| formula | symmetry | case | theory | remark | result |
|---|---|---|---|---|---|
| wurtzite InP | P63mc | -2.4% biaxial strain in the (10-10) plane, other dimensions held | r2SCAN | - | energy relative to the unstrained structure 15.78 meV per atom; ⟨σ<sub>∥</sub>⟩ (tension positive) -4.286 GPa |
| Ba<sub>4</sub>AsS<sub>3</sub> | Pm-3m | +3.6% biaxial strain in the (111) plane, other dimensions held | r2SCAN | doubtful | energy relative to the unstrained structure 22.91 meV per atom |
| Pu<sub>3</sub>Sn | P4mm | +1% biaxial strain in the (100) plane | MACE-MPA-0 (machine-learned potential) | doubtful | energy relative to the unstrained structure 1.207 meV per atom; ⟨σ<sub>∥</sub>⟩ (tension positive) 0.736 GPa |
| 2H graphite (carbon) | - | +4.5% shear strain between [11-20] and [0001] | r²SCAN+rVV10 | - | energy relative to the unstrained structure 0.283 meV per atom; shear stress 0.233 GPa |